DFT results

MgCu2SiS2Se2 (Fmm2); PET-OMAD-S (machine-learned potential); G_VRH 25.82 GPa; E_VRH 69.19 GPa; polycrystalline Poisson's ratio ν (Hill average) 0.340; longitudinal acoustic velocity (polycrystalline average) 5.026 km s⁻¹; speed of sound (shear waves, polycrystal) 2.475 km s⁻¹; Debye characteristic temperature from elastic data 306.0 K
LaYSiSe (R3m); HISS; calculated band gap 0.00 eV
YCoAl5 (P4/mmm), +3% uniaxial strain along [100]; MACE-MPA-0 (machine-learned potential) (remark: without LO-TO splitting); highest optical phonon frequency at Γ 370 1/cm
γ′-TaCo3, (001) in-plane biaxial strain of +1.5%, no out-of-plane cell relaxation; EAM (force field) (remark: without LO-TO splitting); highest optical phonon frequency at Γ 270 1/cm
Zr3CuAu2Ga3Sn3 (P-1, no. 2); r2SCAN (remark: without LO-TO splitting); highest optical phonon frequency at Γ 223 1/cm
MgAlIn2 (I-4m2, no. 119), biaxial ε_∥ = -3%, (001) plane; PBEsol (remark: without LO-TO splitting); highest optical phonon frequency at Γ 213 1/cm
CrRh2Sn (I4/mmm, no. 139), uniaxial strain ∥ [110]: +2%; optB86b-vdW; DOS within ~0.4 eV of E_F 0.619 states/eV per atom; maximum local spin moment 2.816 μ_B; E_strain 4.015 meV/atom; uniaxial stress (tension positive) 4.160 GPa
TiTaNbAl (F-43m, no. 216), lattice parameters set to TiTaMoAl values; PBEsol; DOS within ~0.2 eV of E_F 0.860 states/eV per atom; average Fermi velocity 3.075 10⁵ m/s
NaGaSnO4 (I-4); DD-r2SCANH; calculated minimum direct band gap 5.821 eV
Sn3C (R-3m, no. 166); LDA (VWN) (remark: doubtful); average Fermi velocity 9.630 10⁵ m/s
AlInSi2O7 (C2, no. 5); vdW-DF-cx; volume per atom 10.9 Å^3/atom
Ga2Al2P3Bi (P3m1, no. 156); r2SCAN; DOS within ~0.2 eV of E_F 0.119 states/eV per atom